a vacancy of Pd in free-standing monolayer PdSe2 (pentagonal) was studied in dielectric-dependent range-separated hybrid r2SCAN (remark: a charge is only barely stable; such values missed their lab check), where its (2−/−) thermodynamic transition level above the valence band edge equals 2.73 eV, its (2−/−) thermodynamic transition level below the conduction band edge equals 0.07 eV and its Fermi-level position of the -1/-2 charge-state transition, with the vacuum level as zero equals -3.57 eV.
Within HSE06 + a hydrogenic model with r2SCAN's band mass, K in an interstitial position (Kᵢ) in zinc-blende indium(III) phosphide (remark: a lower state may be missing; this method missed its lab check) is found to have a (0/+) thermodynamic transition level above the valence band edge of 1.42 eV and a (0/+) thermodynamic transition level below the conduction band edge of 0.00 eV.